Simulation summary

HSE06//r2SCAN+rVV10 run on tetragonal SrTiO3(001) with TiO2 termination, initially bare, after exchange of 5.0 O/nm², each for 2 Br, reaction O(surface) + 2 HBr(g) → 2 Br(surface) + H2O(g), 1.21 nm² surface cell (remark: not checked against measurements; a rebuilt layer, which a real surface needn't reach) finished: mean reaction energy (from zero up to this coverage) = -1.27 eV, mean reaction energy (from 2.5 per nm² up to this coverage) = -0.73 eV
r2SCAN+rVV10 run on initially bare rutile SnO2(110), after replacing 3.1 O per nm² by 2 Br each, reaction O(surface) + 2 HBr(g) → 2 Br(surface) + H2O(g), 1.29 nm² cell (remark: not checked against measurements; sensitive to the slab's thickness) finished: mean reaction energy (from zero up to this coverage) = -2.22 eV, mean reaction energy (from 2.3 per nm² up to this coverage) = -1.42 eV
HSE06//r2SCAN+rVV10 run on GaN(10-10) terminated with one F per top Ga and one H per top N, after adsorption of 2.0 HF per nm², reaction HF(g) → HF(surface, split or whole), 0.99 nm² surface cell (remark: not checked against measurements) finished: mean reaction energy (from zero up to this coverage) = -0.42 eV, mean reaction energy (from 1.0 per nm² up to this coverage) = -0.42 eV
rev-vdW-DF2//r2SCAN+rVV10 run on initially bare rutile GeO2(110), after replacing 3.7 O per nm² by 2 Br each, reaction O(surface) + Br2(g) → 2 Br(surface) + 1/2 O2(g), 1.07 nm² cell (remark: not checked against measurements; a rebuilt layer, which a real surface needn't reach; sensitive to the slab's thickness; this coverage is unstable against its neighbours, or a lower structure was missed) finished: mean reaction energy (from zero up to this coverage) = 0.90 eV